DFT results

an adlayer of CH3 on Si-terminated hexagonal MoSi2(10-11), 1.07 nm² cell by rev-vdW-DF2 (remark: not checked against measurements) -> average chemisorption or physisorption energy per adsorbate at 0.9 per nm², negative if bound -2.48 eV, average chemisorption or physisorption energy per adsorbate at 2.8 per nm², negative if bound -2.42 eV, average chemisorption or physisorption energy per adsorbate at 3.7 per nm², negative if bound -2.39 eV, average chemisorption or physisorption energy per adsorbate at 5.6 per nm², negative if bound -2.34 eV
hydrogen-terminated Si(001)-2×1 surface with SB steps in the rebonded configuration, reaction H* + H* → H2(g) (recombinative desorption) at two neighbouring rebonded atoms at a step's foot (Si-H and Si-H), 4.73 nm² simulation cell by r²SCAN+rVV10 (remark: this method missed its lab check on barriers) -> activation energy barrier (E$_a$) 2.35 eV, reverse barrier from the adsorbed products 0.07 eV, overall energy barrier including desorption (largest rise from any state to a later one) 2.35 eV
gas-phase oxygen transfer Pt(CH3)2(cod) + N2O → PtO(CH3)2(cod) + N2, cod: 1,5-cyclooctadiene by ωB97M-V//ωB97X-D3(BJ) -> Eckart-barrier tunneling enhancement factor at the highest saddle point at 100 °C 1.3, Eckart-barrier tunneling enhancement factor at the highest saddle point at 200 °C 1.2, Eckart-barrier tunneling enhancement factor at the highest saddle point at 300 °C 1.1, Eckart-barrier tunneling enhancement factor at the highest saddle point at 400 °C 1.1
OH-terminated amorphous Al$_2$O$_3$ (7.2 OH nm⁻²), reaction O-H* + Ru(EtCp)(NC4H4) → O-Ru(NC4H4)* + EtCpH (Ru(EtCp)(NC4H4) = (ethylcyclopentadienyl)(pyrrolyl)ruthenium), 1.11 nm² periodic slab model by optB88-vdW//r²SCAN+rVV10 (remark: not checked against measurements; one patch of a glass that a learned potential made; the slab has a lower form) -> reaction energy before product desorption, relative to the separated reactants -0.18 eV, overall energy change of reaction from isolated reactants to isolated products 1.63 eV, E(separated products) − E(separated reactants), with the surface annealed 1.28 eV, energy cost of desorbing the volatile by-product 1.80 eV